DFT results

Within r2SCAN on HSE06 geometries, the boron-manganese pair (B_{Si}–Mnᵢ) in diamond cubic Si (space group Fd-3m) (charge +1, spin 5/2, about C3v symmetry, nucleus: Mn with 1 B at 2.21 Å and 9 Si at 2.48 to 2.82 Å, part of the defect and with the most spin) (remark: not checked against measurements) is found to have a quadrupole coupling eQVzz/h of ⁵⁵Mn of -20.5 MHz.
Within DD-PBE0 on HSE06 geometries, Mn on Ga's site in wurtzite GaN (space group P63mc) (charge 0, spin 2, about C3v symmetry, nucleus: Mn with 4 N at 1.91 to 2.01 Å, part of the defect and with the most spin) (remark: not checked against measurements) is found to have a quadrupole coupling eQVzz/h of ⁵⁵Mn of 106 MHz.